Within r2SCAN on HSE06 geometries, Al incorporated on the Ga sublattice paired with Li incorporated on the Ga sublattice (Al<sub>Ga</sub>–Li<sub>Ga</sub>) in monoclinic gallia (charge 0, spin 1, on the Ga site with 4 O at a mean 1.84 Å and the Ga site with 6 O at a mean 2.00 Å, about C1 symmetry, nucleus: Ga with 4 O at 1.81 to 1.90 Å, 4.69 Å from the atom with the most spin) (remark: the isotropic part lacks core polarization; in a test radical the isotropic part was over 25% off the all-electron value) is found to have a Fermi contact term for ⁶⁹Ga of -40.6 MHz and an anisotropic part (A∥ − a<sub>iso</sub>)/2 of the ⁶⁹Ga hyperfine interaction of 0.72 MHz.
Ca incorporated on the Ga sublattice paired with Mg incorporated on the Ga sublattice (Ca<sub>Ga</sub>–Mg<sub>Ga</sub>) in wurtzite gallium(III) nitride (charge -1, spin 1/2, about Cs symmetry, nucleus: Ga with 4 N at 1.93 to 1.95 Å, 4.65 Å from the atom with the most spin, mean of 2 alike) was studied in r2SCAN on HSE06 geometries (remark: the isotropic part lacks core polarization; in a test radical the isotropic part was over 25% off the all-electron value), where its Fermi contact term for ⁶⁹Ga equals -3.11 MHz and its anisotropic part (A∥ − a<sub>iso</sub>)/2 of the ⁶⁹Ga hyperfine interaction equals 2.79 MHz.
Mn incorporated on the Ga sublattice (Mn<sub>Ga</sub>) in zinc-blende gallium(III) arsenide (charge -1, spin 5/2, about Td symmetry, nucleus: Ga with 4 As at 2.44 to 2.46 Å, 8.03 Å from the atom with the most spin, mean of 12 alike) was studied in DD-PBE0 on HSE06 geometries (remark: the isotropic part lacks core polarization), where its Fermi contact term for ⁶⁹Ga equals 2.27 MHz and its anisotropic part (A∥ − a<sub>iso</sub>)/2 of the ⁶⁹Ga hyperfine interaction equals 0.10 MHz.